Computed values

r²SCAN+rVV10 predicts that AgPb2HCl6 [P21/c] has a cell volume per atom of 22.8 Å3/atom.

r2SCAN gives Ba$_{2}$PtGaAl$_{2}$ [#99] a n(Ga 4p) per atom summed over filled states of 2.9, a centre of gravity of the occupied Ga 4p states with respect to the Fermi energy of -1.99 eV, a n(Al 3p) per atom summed over filled states of 2.2 and a centre of gravity of the occupied Al 3p states with respect to the Fermi energy of -3.33 eV.